Computed values

Compound	Space group	Case	Method	Remark	Result
O-covered TiN(111) (1 ML O in the sites the next N layer would occupy), 1/3 of the O carrying H	-	tricarbonyl(trimethylenemethane)ruthenium adsorbed, surface cell area 0.93 nm²	transition-state theory on rev-vdW-DF2//r²SCAN+rVV10	not checked against measurements	E$_a$(molecular desorption, 250 °C) in the Arrhenius rate law 0.49 eV; log10 of the molecular desorption rate constant in s⁻¹ at 150 °C 11.3; log10 of the molecular desorption rate constant in s⁻¹ at 250 °C 12.5
coherently strained Rh film on bare TaC(100)	-	-	rev-vdW-DF2	the same calculation in r2SCAN+rVV10 missed its lab check on wetting	energy per atom to add ML 1, referenced to strain-free bulk metal (negative if wetting) 0.43 eV; layer-resolved formation energy per atom, ML 2, relative to unstrained bulk metal 0.61 eV; layer-resolved formation energy per atom, ML 3, relative to unstrained bulk metal -0.12 eV; first-monolayer wetting energy per unit area relative to the bulk metal (negative = wetting) 0.70 J/m²; average energy per atom to desorb the whole first monolayer as free atoms 5.68 eV
the aqueous cleavage of the Si-O bond of Si(CH2Cl)(OH)2-OSiH3 (a cluster model of a low-k film or a silane's monolayer) by water (helped by H3PO4)	-	3 further explicit waters, etchant at 1 mol/L, associative path	ωB97M-V/C-PCM//B3LYP-D4	this method missed its lab check	ΔG$_{RC}$ relative to isolated reactants (T = 25 °C) 14.6 kJ/mol; ΔG(INT) vs. separated reactants (adduct, 25 °C) 95.0 kJ/mol; G$_{rel}$ of the product complex (25 °C, reference: infinitely separated reactants) 33.0 kJ/mol
(Sc, Nb) co-doped monoclinic HfO$_2$ (P21/c) with 6.25% Sc and 6.25% Nb on the cation sites	-	0 GPa, Hf$_{28}$Sc$_2$Nb$_2$O$_{64}$ quasirandom supercell, single configuration	DFT (PBEsol)	not checked against measurements	average high-frequency dielectric constant ε$_∞$ 5.09
gallium mononitride	F$\bar{4}$3m	substitutional Ge on the Ga site at the (111) intrinsic stacking fault, net charge +1 e	HSE06 on r²SCAN geometries	not checked against measurements	dopant segregation energy at the site closest to the fault plane, taken from the side of the polar fault with the lower dopant energy, negative values meaning segregation is favored 0.086 eV; dopant segregation energy at the most favorable site near the fault, taken from the side of the polar fault with the lower dopant energy, negative values meaning segregation is favored 0.000 eV
amorphous In-Ga-Zn-O (In:Ga:Zn = 2:1:1)	-	In atom (neighbours O at 2.03, 2.06, 2.23, 2.29, 2.31 and 2.35 Å; nearest metal Zn at 2.99 Å; 2.68 Å from the defect) at interstitial H (charge +1; as a hydroxyl; nearest metals In at 2.7 Å, In at 2.7 Å, In at 2.8 Å, In at 3.2 Å and Ga at 3.4 Å)	r²SCAN ΔSCF	not checked against measurements; a learned potential made the glass; without the cell's charged background, about 0.2 eV higher per unit of positive charge	In 3d core-level binding energy shift relative to the In average in the defect-free film 0.28 eV
amorphous In-Ga-Zn oxide (In:Ga:Zn = 1:3:6)	-	O atom (neighbours Zn at 2.07 Å (which has 4 O), In at 2.10 Å (5 O), Zn at 2.11 Å (5 O), In at 2.12 Å (4 O); 2.76 Å from the defect) at an O vacancy (charge +1; the missing O was bonded to 3 In and 1 Zn; nearest metals In at 2.3 Å, Zn at 2.5 Å, In at 2.5 Å, In at 2.6 Å and In at 3.0 Å)	r2SCAN meta-GGA	not checked against measurements; a learned potential made the glass; it may ionize in a larger cell; this form is never the stable one in HSE06	¹⁷O a$_{iso}$ -78.0 MHz; ¹⁷O hyperfine principal value (smallest in magnitude) -66.0 MHz; oxygen-17 principal hyperfine parameter A of intermediate magnitude -67.0 MHz; principal ¹⁷O hyperfine coupling constant of largest magnitude -102 MHz
Ta3N5	Cmcm	Al on Ta's site, on the 8f site with 6 N neighbours at a mean 2.09 Å	r2SCAN meta-GGA	-	Bader charge of the Al atom in charge state +2 2.54 e; Bader charge of the Al atom in charge state -2 2.54 e